At the DFT-PBEsol level, Cu2GaIn3 in #115 shows an incompressibility of 72 GPa.

At the PET-MAD-S 1.6 (machine-learned potential) level, BaSr3AsGe3 in Pmm2 shows an incompressibility of 39 GPa.

According to DFT-PBEsol, Au2SrZr in #123 has an incompressibility of 80 GPa.

At the hybrid DFT (HSE06) level, MgPtTiZn in #216 shows an incompressibility of 131 GPa.

At the N12 level, Al3AsGaSb3 in #38 shows an incompressibility of 57 GPa.

According to DFT-PBEsol, half-Heusler IrSbZr has an incompressibility of 165 GPa.

At the DFT-PBEsol level, AlC2GeMo4 in #187 shows an incompressibility of 213 GPa.

According to DFT (r2SCAN), MgPtRhSc in #216 has an incompressibility of 144 GPa.